Simulation summary

rocksalt-structured AlN with 8.33% of its cation sites taken by Zn and 8.33% by Sn, no applied stress, one SQS realization with cell contents Al40Zn4Sn4N48; r2SCAN+rVV10; cell volume normalized per cation site 17.44 Å³
AlN in the zinc blende structure with beryllium occupying 18.8% of the cation sites and compensating vacancies at 6.25% of the nitrogen sites, no applied stress, one SQS realization with cell contents Al39Be9N45; r2SCAN+rVV10; cell volume normalized per cation site 20.29 Å³
wurtzite AlN with Y on 33.3% of the cation sites, (0001) film at +2% biaxial strain, one quasi-random Al32Y16N48 cell, lowest unconstrained path found for polarization reversal in 48 formula units; r2SCAN+rVV10; transition-state volume per cation 26.02 Å³; lattice parameter ratio c/a of the transition-state structure 1.512; computed Eg (at the transition state) 2.81 eV
Na-doped ZnO in the planar-constrained layered hexagonal phase (4.17% cation substitution, compensating vacancies at 2.08% of O sites), no applied stress, one SQS realization with cell contents Zn46Na2O47; r2SCAN+rVV10; cell volume normalized per cation site 22.58 Å³; c-to-a ratio 1.290